DFT results

Within r2SCAN-D4/SMD//B3LYP-D4 with no outer waters and a literature proton hydration energy, aqueous dissociation ([La(OH)(H2O)7]^2+ = [La(OH)2(H2O)5]^+ + H2O + H^+) (remark: the same calculation in ωB97M-V/SMD missed its lab check; the method's mean absolute error on like measurements is 4.0 log units) is found to have a pKa (25 °C) of 13.4.
Within r2SCAN-D4/SMD//B3LYP-D4 with no outer waters and a literature proton hydration energy, the aqueous equilibrium [Zn(C6H5O7)(H2O)3]⁻ ⇌ [Zn(C6H5O7)(OH)(H2O)]²⁻ + H2O + H⁺ (ligand, in any protonation state: citrate) (remark: the same calculation in ωB97M-V/SMD missed its lab check; the method's mean absolute error on like measurements is 4.0 log units) is found to have a pKa (25 °C) of 11.0.
the dissociation of [CdCl(H2O)5]⁺ into [CdCl(OH)(H2O)4] and H⁺ in aqueous solution was studied in ωB97M-V/SMD//B3LYP-D4 with 12 explicit outer waters (remark: this method missed its lab check; the method's mean absolute error on like measurements is 1.6 log units), where its pKa (25 °C) equals 12.2 and its standard Gibbs free energy of reaction at 25 °C equals 69.4 kJ/mol.
the acid dissociation C9H8NO⁺ ⇌ C9H7NO + H⁺ in water (ligand, in any protonation state: 8-hydroxyquinolinate) was studied in PBE0-D3(BJ)/SMD//B3LYP-D4 with 12 explicit outer waters (remark: the method's mean absolute error on like measurements is 1.6 log units), where its pKa (25 °C) equals 4.9.
Within ωB97M-V/C-PCM//B3LYP-D4 with no outer waters and a literature proton hydration energy, the dissociation of [WO2(OH)(H2O)3]⁺ into [WO2(OH)2(H2O)2] and H⁺ in aqueous solution (remark: the same calculation in ωB97M-V/SMD missed its lab check) is found to have a pKa (25 °C) of -11.1.
the aqueous equilibrium [VO(O2)2(H2O)]⁻ ⇌ [VO(O2)2(OH)]²⁻ + H⁺ (ligand, in any protonation state: peroxide) was studied in DLPNO-CCSD(T)/CBS//B3LYP-D4 plus ωB97M-V/SMD solvation with no outer waters and a literature proton hydration energy (remark: the same calculation in ωB97M-V/SMD missed its lab check; the method's mean absolute error on like measurements is 4.4 log units; a large T1 diagnostic), where its pKa (25 °C) equals 11.9.
the aqueous equilibrium [WO2(HPO4)(OH)(H2O)2]⁻ ⇌ [WO2(HPO4)(OH)2(H2O)]²⁻ + H⁺ (ligand, in any protonation state: phosphate) was studied in ωB97M-V/SMD//B3LYP-D4 with 12 explicit outer waters plus a DLPNO-CCSD(T) correction found without them (remark: the same calculation in ωB97M-V/SMD missed its lab check; the method's mean absolute error on like measurements is 1.9 log units), where its pKa (25 °C) equals 5.5.
the aqueous equilibrium C2H3O3⁻ ⇌ C2H2O3²⁻ + H⁺ (ligand, in any protonation state: glycolate) was studied in ωB97M-V/SMD//B3LYP-D4 with 12 explicit outer waters (remark: the method's mean absolute error on like measurements is 1.1 log units), where its pKa (25 °C) equals 15.3 and its standard Gibbs free energy of reaction at 25 °C equals 87.1 kJ/mol.
Within ωB97M-V/SMD//B3LYP-D4 with no outer waters and a literature proton hydration energy, the aqueous equilibrium [MoO2(C6H5O2)(OH)(H2O)] ⇌ [MoO2(C6H4O2)(OH)(H2O)]⁻ + H⁺ (ligand, in any protonation state: catecholate) (remark: this method missed its lab check; the method's mean absolute error on like measurements is 4.1 log units) is found to have a pKa (25 °C) of -1.8 and a standard Gibbs free energy of reaction at 25 °C of -10.0 kJ/mol.
the aqueous equilibrium [PbCl2(H2O)] ⇌ [PbCl2(OH)]⁻ + H⁺ was studied in ωB97M-V/SMD//B3LYP-D4 with no outer waters and a literature proton hydration energy (remark: this method missed its lab check; the method's mean absolute error on like measurements is 4.1 log units), where its pKa (25 °C) equals 8.2 and its standard Gibbs free energy of reaction at 25 °C equals 46.9 kJ/mol.
Within PBE0-D3(BJ)/SMD//B3LYP-D4 with 12 explicit outer waters, the dissociation of aqueous [CrO2(OH)2] into H⁺ and [CrO3(OH)]⁻ (remark: the same calculation in ωB97M-V/SMD missed its lab check; the method's mean absolute error on like measurements is 2.2 log units; a species often fell apart among outer waters) is found to have a pKa (25 °C) of -3.6.
Within PBE0-D3(BJ)/SMD//B3LYP-D4 with 12 explicit outer waters, the aqueous-phase deprotonation reaction [VCl(H2O)5]²⁺ → [VCl(OH)(H2O)4]⁺ + H⁺ (remark: the same calculation in ωB97M-V/SMD missed its lab check; the method's mean absolute error on like measurements is 2.2 log units) is found to have a pKa (25 °C) of 0.1.
the dissociation of [P(OH)4]⁺ into [PO(OH)3] and H⁺ in aqueous solution was studied in r2SCAN-D4/SMD//B3LYP-D4 with 12 explicit outer waters (remark: the same calculation in ωB97M-V/SMD missed its lab check; the method's mean absolute error on like measurements is 2.6 log units; a structure keeps a stray imaginary mode; a species often fell apart among outer waters), where its pKa (25 °C) equals 0.3.
Within LC-ωPBE-D3(BJ)/SMD//B3LYP-D4 with no outer waters and a literature proton hydration energy, the aqueous equilibrium [Mn(H2O)6]³⁺ ⇌ [Mn(OH)(H2O)5]²⁺ + H⁺ (remark: the same calculation in ωB97M-V/SMD missed its lab check; the method's mean absolute error on like measurements is 4.1 log units) is found to have a pKa (25 °C) of -11.5.
Within r2SCAN-D4/SMD//B3LYP-D4 with no outer waters and a literature proton hydration energy, the aqueous-phase conversion of [Cu(C5H7O2)(H2O)4]⁺ to [Cu(C5H7O2)(OH)(H2O)2] with release of H2O and H⁺ (ligand, in any protonation state: acetylacetonate) (remark: the same calculation in ωB97M-V/SMD missed its lab check; the method's mean absolute error on like measurements is 4.0 log units) is found to have a pKa (25 °C) of 8.4.
the aqueous-phase deprotonation reaction [CeCl(H2O)7]²⁺ → [CeCl(OH)(H2O)6]⁺ + H⁺ was studied in PBE0-D3(BJ)/SMD//B3LYP-D4 with no outer waters and a literature proton hydration energy (remark: the same calculation in ωB97M-V/SMD missed its lab check; the method's mean absolute error on like measurements is 4.1 log units), where its pKa (25 °C) equals 9.2.